Calculated properties

BaPdP (112̄0) surface (No. 187), 6.2 Å thin film by optPBE-vdW => DOS within ~0.2 eV of E_F 0.991 states/eV per atom
Ti2IrSi2 (C2/m), (010) surface, 3.9 Å film by r²SCAN => DOS within ~0.2 eV of E_F 0.943 states/eV per atom
TiSiGe (010) surface (No. 43), 4.3 Å thin film by GGA-PBEsol => DOS within ~0.2 eV of E_F 0.793 states/eV per atom
Sr₅Si₄, film with its surfaces parallel to the (010) planes, t ≈ 7 Å, outermost Sr atoms replaced with Ba by GGA-PBEsol => DOS within ~0.2 eV of E_F 0.756 states/eV per atom
Zr2AuAg (I4/mmm), (100) surface, 10.6 Å film by mTASK => DOS within ~0.2 eV of E_F 1.000 states/eV per atom
VIr₃ (0001) surface (No. 194), 4.3 Å thin film by r²SCAN+SOC => DOS within ~0.2 eV of E_F 1.171 states/eV per atom
Sc₂HfNiCu₂Al₃ (No. 38) by HSE06 => DOS within ~0.2 eV of E_F 0.354 states/eV per atom
IrSn4 (Ccce), (010) surface, 23.0 Å film by HSE06 (remark: doubtful) => DOS within ~0.2 eV of E_F 0.282 states/eV per atom
Sc₂TiZn₆ (101̄0) surface (No. 191), 12.8 Å thin film by HSE06 => DOS within ~0.2 eV of E_F 0.396 states/eV per atom, spin polarization ratio near the Fermi energy -13.69 %, largest atomic spin magnetic moment 1.226 μB
YZnNiGe2 (I-4m2) by LDA => DOS within ~0.2 eV of E_F 0.232 states/eV per atom
PdCuZnAl (110) surface (No. 99), 12.9 Å thin film by TASK (remark: doubtful) => DOS within ~0.2 eV of E_F 0.276 states/eV per atom
TaPt4 (I4/m) by OFR2 => DOS within ~0.2 eV of E_F 1.036 states/eV per atom